Simulation summary

Sr2STe (P4/nmm) by DFT-PBEsol -> calculated direct gap Eg,dir 1.972 eV
CsNa₂BiBr₆ (R3), -2.4% (0001) biaxial strain by r2SCANh -> calculated direct gap Eg,dir 4.535 eV
BaSrGe (F-43m), on the lattice of BaSrSi by DFT-HSE06 -> calculated direct gap Eg,dir 0.560 eV
Hf3PtS3Se5 (P3m1), -2% biaxial strain in the (0001) plane by HISS+SOC -> calculated direct gap Eg,dir 1.701 eV
CsMgBiBr₆ (P312) by DFT-HSE06 -> calculated direct gap Eg,dir 4.485 eV
Sr2AlVO6 (Fm-3m) by DFT-HSE06 -> calculated direct gap Eg,dir 2.754 eV, modulus of rigidity (Hill average) 124.7 GPa, VRH-averaged elastic modulus E 307.5 GPa, Voigt-Reuss-Hill Poisson ratio ν_VRH 0.233, longitudinal wave velocity of the polycrystalline aggregate 8.184 km/s, transverse wave speed cT in a polycrystalline solid 4.827 km/s
RbGaGeBr₆ (P312) by MS0 -> calculated direct gap Eg,dir 2.537 eV
HgZnO₂ (C222) by DFT-HSE06 -> calculated direct gap Eg,dir 0.286 eV
β-gallium(III) oxide by DFT-HSE06 -> calculated direct gap Eg,dir 4.180 eV; vs experiment: smallest direct gap 4.9 eV (β, ARPES)
NaLiTeO₄ (I4̄), under uniaxial strain of +1.6% in the [110] direction by DFT-PBEsol -> calculated direct gap Eg,dir 3.069 eV
zinc(II) selenide (R3m) by DFT-HSE06 -> calculated direct gap Eg,dir 2.468 eV; vs experiment: ZnSe (zincblende, F-43m): band gap 2.7 eV (298 K)
OsO4 (I-42m), at 8 GPa by DD-r2SCANH -> calculated direct gap Eg,dir 5.468 eV
AgCuZnGeSe₄ (I4̄) by DFT-r2SCAN -> calculated direct gap Eg,dir 0.346 eV
LuScN₂ (C2/m) by r2SCAN+SOC -> calculated direct gap Eg,dir 0.711 eV
mercurous nitrite (P2₁/c), at p = 6 GPa by r2SCAN+D3(BJ) -> calculated direct gap Eg,dir 1.674 eV
KTl2InBr4 (P2/m) by DFT-HSE06 -> calculated direct gap Eg,dir 2.486 eV
Zn₃SSeTe (Cm) by r2SCANh -> calculated direct gap Eg,dir 2.208 eV
LiLaTiO₄ (P4/nmm) by CAM-B3LYP -> calculated direct gap Eg,dir 7.310 eV
delafossite silver aluminum oxide (R3̄m), +2.4% biaxial (101̄0) strain at constant perpendicular cell length by B1WC -> calculated direct gap Eg,dir 4.154 eV, ΔE vs. the undeformed cell 17.22 meV/atom, avg. in-plane stress (+ = tension) 10.46 GPa
ZnHfO₃ (R3̄) by DFT-HSE06 -> calculated direct gap Eg,dir 5.762 eV
MgCd2ZnS4 (P3m1) by DFT (LDA) -> calculated direct gap Eg,dir 1.262 eV
Cs₂ThBr₅I (I4mm), under uniaxial strain of -0.8% in the [100] direction by PBE0 -> calculated direct gap Eg,dir 5.588 eV, ΔE vs. the undeformed cell 0.088 meV/atom, tension-positive uniaxial stress -0.078 GPa
LuInOSe₂ (P4/nmm), constrained to the LaInOSe₂ lattice by PBEsol+SOC -> calculated direct gap Eg,dir 0.509 eV
Cd₇S₂Se₃Te₂ (R3m) by HSEsol+SOC -> calculated direct gap Eg,dir 0.363 eV
Cs₃Rb₅S₄ (Pm) by r2SCANh -> calculated direct gap Eg,dir 3.041 eV
Mg2STe (I-42d) by evGW0@r2SCAN -> calculated direct gap Eg,dir 4.264 eV
chalcopyrite ZnSnN2 (I-42d), +1% biaxial strain in the (001) plane, other dimensions held by r2SCAN+D3(BJ) -> calculated direct gap Eg,dir 0.359 eV
In₃Al₃P₂Sb₄ (P3m1) by HISS -> calculated direct gap Eg,dir 0.486 eV
wurtsalt ZnZrN₂, +3% (0001) biaxial strain by DFT-PBEsol -> calculated direct gap Eg,dir 2.417 eV
Cs₂HfCl₄Br₂ (C2/m) by DD-RSH-CAM+SOC -> calculated direct gap Eg,dir 6.735 eV
MgCd₂HgTe₄ (P4̄2m), at p = 1 GPa by DFT-PBEsol -> calculated direct gap Eg,dir 0.684 eV
RbBe₄As₃ (P4/mmm), constrained to the KBe₄As₃ lattice by evGW@r2SCAN -> calculated direct gap Eg,dir 1.619 eV